DFT results

Q: What does r2SCAN+rVV10 give for a Ba3SnP3(010) slab (P21/c) (Sn-terminated, with P beneath)?
A: The work function is 3.41 eV.

Q: What does r2SCAN meta-GGA give for the (101) surface of CaCu2Ge2 (I4/mmm) (ending in half a plane of Ca over Cu)?
A: The work function is 3.30 eV.

Q: What does r2SCAN meta-GGA give for a MnCu3(101) slab (I4/mmm) (terminated by half a plane of Cu, with Cu and Mn beneath)?
A: The work function is 4.37 eV.

Task: estimate the r2SCAN meta-GGA result for the (001) surface of Dy2MgGe2 (P4/mbm) (ending in MgGe2 over 2 Dy).
Answer: work function 4.27 eV